Computed values

r2SCAN meta-GGA gives an O vacancy decorated with 2 H atoms in the interfacial region of HfO2 on Ge(001) (depth 0.4 Å into a-HfO2 above interface 1, the upper Ge(001) face) (remark: one site in one model; the passivant doesn't stay bonded at the defect; not checked against measurements) a binding energy (positive if bound) relative to 2 separate atoms of interstitial H 1.4 Å into the amorphous HfO2 (Fermi level at the VBM of Ge) of -0.25 eV and a binding energy (positive if bound) relative to 2 separate atoms of interstitial H 1.4 Å into the amorphous HfO2 (Fermi level at mid-gap of Ge) of -0.25 eV.